Within r²SCAN+rVV10 with HSE06 band edges, the rhombohedral ZrCl2(0001)/rhombohedral YOF(0001) interface is found to have a valence offset (film less substrate) of 3.35 eV and a conduction offset (film less substrate) of -1.94 eV. Pnma PbCl2(100) on F-43m InP(110) was studied in r²SCAN+rVV10 with HSE06 band edges, where its valence offset (film less substrate) equals -1.96 eV and its conduction offset (film less substrate) equals 0.913 eV. the cubic Cs2PbCl6(100)/trigonal CaSb2O6(10-12) interface was studied in r²SCAN+rVV10 with HSE06 band edges, where its valence offset (film less substrate) equals 0.780 eV and its conduction offset (film less substrate) equals -1.60 eV. Within r²SCAN+rVV10 with HSE06 band edges, the trigonal SrMg2Bi2(0001)/half-Heusler VFeSb(110) interface is found to have a valence offset (film less substrate) of 0.786 eV and a conduction offset (film less substrate) of -0.0942 eV. Within r²SCAN+rVV10 with HSE06 band edges, the perovskite GdGaO3(100)/cubic CdSe(110) interface (remark: 4f levels left out) is found to have a valence offset (film less substrate) of -2.35 eV and a conduction offset (film less substrate) of 2.09 eV. Pnma TlF3(010) on P63/mmc MoTe2(0001) was studied in r²SCAN+rVV10 with HSE06 band edges, where its valence offset (film less substrate) equals -3.23 eV and its conduction offset (film less substrate) equals -1.20 eV. Within r²SCAN+rVV10 with HSE06 band edges, the rhombohedral Ba2NF(10-14)/tetragonal BiOCl(001) interface is found to have a valence offset (film less substrate) of 3.53 eV and a conduction offset (film less substrate) of 2.00 eV. Within r²SCAN+rVV10 with HSE06 band edges, the wurtz-stannite Cu2MgSiS4(010)/orthorhombic PbZrO3(011) interface is found to have a valence offset (film less substrate) of 1.55 eV and a conduction offset (film less substrate) of 1.13 eV.